Task: estimate the MACE-MPA-0 (machine-learned potential) result for MgNi2Si2 in I4/mmm, no. 139.
Answer: atomic volume 14.3 A^3/atom

Q: What does r2SCAN give for MgCdZn2Se4 in Cm?
A: The atomic volume is 25.1 A^3/atom.

Task: estimate the EAM (force field) result for Zr5Al3 in I4/mcm, no. 140.
Answer: atomic volume 21.5 A^3/atom

Q: What does HSE06 give for Mg2Hg2Zn3S7 in Cm, no. 8?
A: The atomic volume is 22.3 A^3/atom.

Task: estimate the PBEsol result for LiBaBiCl6 in P312, no. 149.
Answer: atomic volume 29.1 A^3/atom

Q: What does SevenNet-0 (machine-learned potential) give for LuY2Fe3Co6 in R-3m, no. 166?
A: The atomic volume is 14.6 A^3/atom.

Q: What does PBEsol give for BaPt2In in P63/mmc, no. 194?
A: The atomic volume is 25.2 A^3/atom.

Task: estimate the PBEsol result for Au3Sn2Ge2 in C2/m, no. 12.
Answer: atomic volume 21.1 A^3/atom

Task: estimate the PBEsol result for CdBiSb in P3m1, no. 156.
Answer: atomic volume 28.6 A^3/atom

Q: What does PET-OMAD-S (machine-learned potential) give for TiMoGe4 in Pmn21?
A: The atomic volume is 15.8 A^3/atom.

Q: What does PET-OMat-S (machine-learned potential) give for ordered Ag3PTe3.5S0.5 in Pm, no. 6?
A: The atomic volume is 29.9 A^3/atom.

Task: estimate the Stillinger-Weber (force field) result for ordered Hg0.2Zn0.8S0.6Te0.4 in R3m, no. 160.
Answer: atomic volume 24.4 A^3/atom

Q: What does r2SCAN give for Ca2ZrSnP4 in P2/m?
A: The atomic volume is 22.0 A^3/atom.

Q: What does HSE06 give for Ba2AuN in R-3m, no. 166?
A: The atomic volume is 28.6 A^3/atom.

Task: estimate the PBEsol result for PdNiGe in P4/nmm.
Answer: atomic volume 13.3 A^3/atom

Q: What does PBEsol give for ordered SrMg0.5Cd1.5SbBi in Cm, no. 8?
A: The atomic volume is 30.5 A^3/atom.

Task: estimate the MEAM (force field) result for Mn5FeCo6 in Cmmm.
Answer: atomic volume 11.4 A^3/atom

Task: estimate the PET-OMAD-S (machine-learned potential) result for SrLa2Ag6 in P6/mmm, no. 191 (remark: doubtful: it relaxed to a cell whose proportions differ from the given one's by over 8%).
Answer: atomic volume 23.8 A^3/atom

Task: estimate the MACE-MPA-0 (machine-learned potential) result for TaNb2VN4 in P-6m2, no. 187.
Answer: atomic volume 10.4 A^3/atom

Q: What does PET-MAD-S 1.6 (machine-learned potential) give for thorium nitride fluoride in R-3m, no. 166?
A: The atomic volume is 15.9 A^3/atom.

Task: estimate the SevenNet-l3i5 (machine-learned potential) result for Ta5MoCo4 in P4/mmm, no. 123.
Answer: atomic volume 14.9 A^3/atom

Q: What does PET-OMat-S (machine-learned potential) give for Ir4NiPd4 in Imm2, no. 44?
A: The atomic volume is 14.4 A^3/atom.

Task: estimate the PBEsol result for V3RuCN in C2, no. 5.
Answer: atomic volume 10.5 A^3/atom

Task: estimate the SOGGA11 result for Ca6SeTe5 in C2/m.
Answer: atomic volume 31.8 A^3/atom

Task: estimate the r2SCAN result for Hf4IrRh3As4 in P-43m, no. 215.
Answer: atomic volume 18.5 A^3/atom

Task: estimate the SevenNet-l3i5+D3(BJ) (machine-learned potential) result for MgCd2O3 in Cmc21, no. 36.
Answer: atomic volume 14.9 A^3/atom

Task: estimate the r2SCAN result for Li2AgAsSe2S2 in Fmm2.
Answer: atomic volume 22.5 A^3/atom

Q: What does r2SCAN+D3(BJ) give for Te2As2S in C2/m, no. 12?
A: The atomic volume is 25.5 A^3/atom.

Q: What does PBEsol give for ordered Ga0.5Al0.5BP2 in Cm, no. 8?
A: The atomic volume is 15.5 A^3/atom.

Task: estimate the PBEsol result for Mo2CoIr2Si4 in Imm2, no. 44.
Answer: atomic volume 15.2 A^3/atom

Q: What does CHGNet 0.3.0 (machine-learned potential) give for gallium antimonide in P42/mnm, no. 136 (remark: doubtful: it relaxed to a cell whose proportions differ from the given one's by over 8%)?
A: The atomic volume is 30.9 A^3/atom.

Q: What does PBEsol give for TaAgS2 in P63/mmc?
A: The atomic volume is 18.2 A^3/atom.